Formula; Symmetry; System; Functional; Remark; Work function Φ [eV]
YSc2Te4(001); C2/m; 19.2-Å-thick slab; OFR2; -; 4.58
CeIr2Sn2(100); P4/nmm; 8.8-Å-thick slab; r²SCAN; -; 4.22
TiNiSi2(100); P4/nmm; 10.7-Å-thick slab; r²SCAN; -; 4.53
Ag4Cu; R-3m; (0001) surface, 11.4 Å film; HSE; -; 4.42
V3Mo3Sb2(10-10); R32; 8.1-Å-thick slab; r²SCAN; -; 4.07
BaRuPF; P4/nmm; (101) surface, 11.2 Å film; EV93; -; 3.10
UReB4(010); Cmmm; 13.9-Å-thick slab; LDA+SOC; -; 3.52
PdNiP(100); P4/nmm; 3.6-Å-thick slab; GGA-PBEsol; -; 4.87
MgZrCo2(110); Fm-3m; 4.3-Å-thick slab; r²SCAN; -; 3.79
HfTaSi(100); P4/nmm; 5.7-Å-thick slab; r²SCAN; -; 4.18
Ir7Rh3(010); C2/m; 5.7-Å-thick slab; HSE; -; 5.28
ordered PtS0.5Se1.5; -; Sb_Se (site 5 of 6) in a sheet, x_Sb = 5.56%; HSE; doubtful; 6.02
LaIrAl2(001); Cmcm; 3.7-Å-thick slab; r²SCAN; -; 3.55
Ti5Sn; -; (100)-oriented slab, thickness of about 8 Å, with substitution of the outermost Ti by Hf; r²SCAN; -; 4.23
VNi(101); P4/nmm; 10.3-Å-thick slab; GGA-PBEsol; -; 4.78
Ti2AlC; R3m; (11-20) surface, 9.1 Å film; HISS; -; 2.98
Ta4Mo; -; (001) film, about 8 Å thick ({100} on the underlying cubic axes), with V for the outermost Ta; HSE; -; 3.29
GdCuGa3(100); I4mm; 4.1-Å-thick slab; HSE; doubtful; 4.31
YNiSn(10-10); P-62m; 6.2-Å-thick slab; GGA-PBEsol; -; 3.36
ZrVGe(001); I4/mmm; 7.2-Å-thick slab; HSE; -; 2.99
Sc2FeCo3; -; (10-10)-oriented slab, thickness t ≈ 8 Å (ordered-cell indices), Nb substitution at the outermost Sc sites; GGA-PBEsol; -; 4.40
LaCoAl(001); P21/c; 10.1-Å-thick slab; SCAN+rVV10; -; 3.17
ordered Ge0.5Si0.5C(100); Ama2; 13.2-Å-thick slab; rMS-RPBEl; -; 4.57
Sr3Al2Sn4(010); C2/m; 6.8-Å-thick slab; HSE; doubtful: this k-mesh is coarse for a metal; 3.27